The neutral oxygen vacancy (V_O) in CaLa2Co2Si3O12 [I41/acd, tetragonal] (O-rich) was studied in r²SCAN+U, where its defect formation energy equals 6.2 eV.
Within r²SCAN, the neutral zinc vacancy (V_Zn) in Zn4Be3Si3O12 [P-43n, cubic] (Zn-rich) is found to have a defect formation energy of 3.8 eV.
Within r²SCAN, the neutral sulfur vacancy (V_S) in KNa13Ra7Ba14Hg7As14S14 [P3, trigonal] (S-rich) is found to have a defect formation energy of 4.9 eV.
The neutral scandium vacancy (V_Sc) in ScAl [Pm-3m, cubic] (Sc-rich) was studied in r²SCAN, where its defect formation energy equals 0.8 eV.
Within r²SCAN, a neutral Al vacancy in Sc6Al4N3 [C2/m] (Al-rich) is found to have a defect formation energy of 0.8 eV.
A neutral O vacancy in Ca2HfTiO6 [R3] (O-rich) was studied in r²SCAN+U, where its defect formation energy equals 6.7 eV.
A neutral O vacancy in Ni2Th7O12 [P-3m1] (O-rich) was studied in r²SCAN, where its defect formation energy equals 6.0 eV.
Within r²SCAN, the neutral nitrogen vacancy (V_N) in Ti4C3N [Pm-3m, cubic] (N-rich) is found to have a defect formation energy of 3.0 eV.
Within r²SCAN+rVV10, the neutral germanium vacancy (V_Ge) in ScGeTe3 [P21/m, monoclinic] (Ge-rich) is found to have a defect formation energy of 1.6 eV.
The neutral tellurium vacancy (V_Te) in InGeTe [R-3m, rhombohedral] (Te-rich) was studied in r²SCAN+rVV10, where its defect formation energy equals 1.9 eV.
The neutral antimony vacancy (V_Sb) in NaSbTe2 [R-3m, rhombohedral] (Sb-rich) was studied in r²SCAN+rVV10, where its defect formation energy equals 2.3 eV.
The neutral nitrogen vacancy (V_N) in HfTa5N10 [Amm2, orthorhombic] (N-rich) was studied in r²SCAN, where its defect formation energy equals -2.7 eV.